Computed values

With r2SCAN+rVV10, we obtain for a freestanding (011)-oriented ZrO2 thin film 10 cation layers thick, cut from the ferroelectric orthorhombic Pca2_1 phase (bulk polarization along c, pristine surfaces, named by the polarization of the unrelaxed slab) (remark: this method missed its lab check; the film left that phase as it relaxed, and what it became depends on the search) an interlayer relaxation between cation layers 7 and 8 relative to the bulk (numbered from the positive polar surface) of -27.7 %, an interlayer relaxation between cation layers 8 and 9 relative to the bulk (numbered from the positive polar surface) of 39.5 % and an interlayer relaxation between cation layers 9 and 10 relative to the bulk (numbered from the positive polar surface) of -36.7 %. Calculations on a substrate-free Hf0.5Zr0.5O2 film 8 cation layers thick, cut parallel to the (011) plane of the monoclinic P21/c crystal (Hf and Zr planes interleaved one by one, +3% applied biaxial strain, both faces bare) with r2SCAN+rVV10 (remark: this method missed its lab check) yield an interlayer relaxation between cation layers 7 and 8 relative to the bulk (numbered from the surface with the higher vacuum level) of -22.6 %.